Calculated properties

NaSr2GdSn12O16 (Pm, no. 6) | DFT (r2SCAN) | mean atomic volume: 18.5 A^3/atom
NaLa7Ta7IO32 (P1) | r²SCANh | mean atomic volume: 13.6 A^3/atom
ReAlSi (P4/nmm, no. 129) | vdW-DF-cx | mean atomic volume: 13.6 A^3/atom
Ba2(SO4)2·H2O (P21) | DFT (r2SCAN) | mean atomic volume: 13.5 A^3/atom
PdIn2 (Fm-3m, no. 225) | DFT (r2SCAN) | mean atomic volume: 21.8 A^3/atom
GaTi4Ge2SbO16 (Pmma, no. 51) | r²SCAN+rVV10 | mean atomic volume: 10.2 A^3/atom
Ca2CdSnTe4 (P4/mmm) | r²SCAN+rVV10 | mean atomic volume: 31.0 A^3/atom
Fe2Sn2Si (Cmme, no. 67) | DFT (r2SCAN) | mean atomic volume: 17.3 A^3/atom
Cs2Ca2BiSb (Pmma) | r²SCAN+rVV10 | mean atomic volume: 43.5 A^3/atom
GaOF (Pmmn, no. 59) | r²SCAN+rVV10 | mean atomic volume: 10.6 A^3/atom
Cs2AgTaTe4 (Fddd) | r²SCAN+rVV10 | mean atomic volume: 40.2 A^3/atom
PbBi30TcSe40S8 (P1) | r²SCAN+rVV10 | mean atomic volume: 29.4 A^3/atom
Ti12Pt2C6N5 (R-3m, no. 166) | DFT (r2SCAN) | mean atomic volume: 10.6 A^3/atom
Pt4Bi3Sb5 (Pm, no. 6) | DFT (r2SCAN) | mean atomic volume: 24.9 A^3/atom
GaSiSe (P63mc, no. 186) | r²SCAN+D4 | mean atomic volume: 23.2 A^3/atom
Y7N3Te6 (P-31m, no. 162) | r²SCAN+rVV10 | mean atomic volume: 25.2 A^3/atom
Ti2PbBi (C2, no. 5) | DFT (r2SCAN) | mean atomic volume: 24.9 A^3/atom
LiHgBO3 (C2/c, no. 15) | DFT (r2SCAN) | mean atomic volume: 11.7 A^3/atom
Y3O3(BO3) (Cmc21, no. 36) | DFT (r2SCAN) | mean atomic volume: 12.6 A^3/atom
PbV2O7 (P-31c, no. 163) | DFT (r2SCAN) | mean atomic volume: 17.6 A^3/atom
Sr7Sn10As12 (P2/m, no. 10) | DFT-PBEsol | mean atomic volume: 27.6 A^3/atom
Cu2ReCl6 (R-3, no. 148) | r²SCAN+rVV10 | mean atomic volume: 21.1 A^3/atom
Mg3Ga2W4O18 (P321), no spin | DFT (r2SCAN) | mean atomic volume: 11.0 A^3/atom
Chevrel-phase MgMo3Se4 (P-1, no. 2) | r²SCAN+rVV10 | mean atomic volume: 19.9 A^3/atom